Simulation summary

Crystal, Space group, System, Method, Remark, Result
Ru in place of one N atom 2.4 Å below the N-terminated ε-TaN(10-11) surface, -, Ru relaxes off the site, r2SCAN+rVV10 on rescaled rev-vdW-DF2 geometries, "the same calculation in rev-vdW-DF2 missed its lab check on pure metals; metastable, as a structure with a displaced host atom lies over 1 eV lower", "substitution energy (Ru taken from solid Ru, N returned to gaseous NH3 minus 3/2 H2) 6.51 eV; impurity segregation energy, E(this site) − E(same site type 4.8 Å deep) -0.66 eV"
amorphous oxide with a metal composition of In:Ga:Zn = 3:1:2, -, "In atom (bonded to 5 O; 3.20 Å from the defect) at interstitial H (charge -1; as a hydroxyl; nearest metals In at 2.4 Å, In at 2.5 Å, Ga at 2.6 Å, Zn at 2.7 Å and Zn at 2.8 Å)", LAK on r2SCAN geometries, "such values missed their lab check, which had only other elements; a learned potential made the glass; metals trap two of the electrons, and in HSE06 such forms are almost never as stable as charge +1", C_Q (e²qQ/h) of ¹¹⁵In -172 MHz
"H-saturated Si(100)-2×1 (two H per dimer, one on each Si)", -, "band of the symmetric C-H stretch of CH3 bonded to C (one mode per cell) at the reacting site after the step Si-H* + Si(nPr)(OMe)3 → Si-Si(nPr)(OMe)2* + MeOH, cell area 1.2 nm²", rev-vdW-DF2, not checked against measurements; the product may have lower forms, infrared intensity per cell for polarization perpendicular to the surface 12 km/mol
gas-phase F-loss channel [CF3CHFCF3]⁺ → [CF3CHFCF2]⁺ + F, -, "parent molecule: 1,1,1,2,3,3,3-heptafluoropropane", ωB97M-V//ωB97X-D3(BJ), not checked against measurements, D(0 K) 1.68 eV
isolated neutral B–Xe diatomic system, -, "lowest-lying state found, measured from the free-atom dissociation limit", scalar-relativistic Hartree-Fock, not checked against measurements, interaction energy ΔE_int at 0.15 Å 8909.7 eV; interaction energy ΔE_int at 0.2 Å 5213.6 eV; interaction energy ΔE_int at 0.25 Å 3258.9 eV; interaction energy ΔE_int at 0.3 Å 2154.1 eV; interaction energy ΔE_int at 0.35 Å 1502.7 eV; interaction energy ΔE_int at 0.4 Å 1095.2 eV
O-site Cl dopant in amorphous InGaZnO (In/Ga/Zn = 1/1/4), -, O site originally coordinated by Ga (1.82 Å) and two Zn (1.90 and 1.94 Å), DD-PBE0, a learned potential made the glass; not checked against measurements; one site in one model, (1+/1-) charge transition level below the CBM 0.02 eV
perovskite-type SrTiO3 in which hafnium replaces 1 of the titanium atoms in 4 formula units, -, "(001)-oriented film under -2% epitaxial strain, P4 symmetry, pseudocubic axes a ≤ b, monodomain at 0 K and fixed strain", DFT (PBEsol), "the same calculation in r2SCAN+rVV10 missed its lab check; for one orientation of the dopants; the cell is polar, so this may be a frozen ferroelectric's response; r2SCAN+rVV10 missed a lab check of how strain shifts anatase's soft mode; omits the quantum motion that keeps real SrTiO3 non-polar", electric-field-induced polarisation at 1 MV/cm along the softer of the two film-normal directions 3.71 μC/cm2; energy stored per unit volume at a through-thickness field of 1 MV/cm of the softer polarity 1.87 J/cm³
aqueous [WO(C6H4O2)(C6H5O2)(OH)], -, "distorted octahedral, singlet, ligand bound by 3 phenolic O and 1 phenolic OH, protonated at coordinated phenolic O; ligand, in any protonation state: catecholate", B3LYP-D4/C-PCM with no outer waters, -, O–H bond length for the most positively charged H 0.972 Å; zero-point energy (ZPE) 532.7 kJ mol⁻¹; coordination number of the W center 6
vapor-phase conversion of ScBr3 and AlCl3 into ScBr2Cl and AlBrCl2 by exchange of ligands, -, -, collision-limit rate theory on CCSD(T)//ωB97X-D3(BJ), "not checked against measurements; no saddle was found, and the real rate may be far lower; the pair may be trapped as a complex", decadic logarithm of an upper limit on the reaction rate constant in cm³ per molecule per second at 100 °C in the high-pressure limit -9.7; decadic logarithm of an upper limit on the reaction rate constant in cm³ per molecule per second at 200 °C in the high-pressure limit -9.7; decadic logarithm of an upper limit on the reaction rate constant in cm³ per molecule per second at 300 °C in the high-pressure limit -9.6; decadic logarithm of an upper limit on the reaction rate constant in cm³ per molecule per second at 400 °C in the high-pressure limit -9.6
sodium thallide, "P6_3/mmc, No. 194", cell and coordinates from the r²SCAN meta-GGA, PBEsol + Boltzmann transport with a constant mean free path, the same calculation in r2SCAN missed its lab check; so anisotropic that a polycrystal's value can lie far from the mean, "low-field Hall coefficient R_0 for H ∥ a at T = 295 K -57.6 ×10⁻¹⁰ m³/C; ordinary Hall coefficient R_0 in the low-field limit (T = 295 K, H ∥ c, negative for electrons) -14.8 ×10⁻¹⁰ m³/C; direction-averaged ordinary low-field Hall coefficient R_H at 295 K (negative for electrons) -43.3 ×10⁻¹⁰ m³/C"
the reaction MoO2I* → MoOI* + O* on Si-terminated tetragonal MoSi2(112), -, -, rev-vdW-DF2, "this method missed its lab check; the surface itself rearranges; only an estimate, as no saddle converged", energy barrier for the surface reaction from the adsorbed initial state 0.62 eV
Ge(001) 2×1 surface without co-adsorbates, -, "reaction Br* + H* → HBr(g) (recombinative desorption) at the two atoms of one dimer (Ge-Br and Ge-H), 2.56 nm² surface cell", RPBE//r2SCAN+rVV10, not checked against measurements, energy of reaction to the separated products 1.44 eV
amorphous In-Zn oxide (In:Zn = 1:1), -, metal with a share of the trapped electrons at an O vacancy holding one H (charge -1; with two electrons trapped on metals), HSE06 ΔSCF on r2SCAN geometries, not checked against measurements; a learned potential made the glass; most sites may ionize in a larger cell; some sites aren't minima in HSE06; most sites are probably less stable than at charge +1, 1σ spread of the In 3d core-level binding-energy shift over 8 sites where that atom is In 0.26 eV
the gas-phase ion-pair formation e⁻ + AlMe(dmae) → AlMe⁺ + dmae⁻ + e⁻, -, dmae: 2-dimethylaminoethoxo, r2SCAN-D4//ωB97X-D3(BJ), not checked against measurements, minimum energy thermochemically required for the reaction at 0 K 10.06 eV
one hafnium atom on an unsupported 1H-phase NbS2 monolayer with one sulfur vacancy on the upper side, -, -, rev-vdW-DF2, not checked against measurements, "penetration barrier from above, relative to the landing site 1.71 eV; energy barrier for penetration through the sheet from below, measured from the landing site 1.84 eV"
elementary step CH3CH2CH* → CH3CH2C* + H* on the Si-terminated (210) surface of TiSi (cell with b < c < a), -, -, RPBE//rev-vdW-DF2, -, energy barrier for the surface reaction from the adsorbed initial state 0.95 eV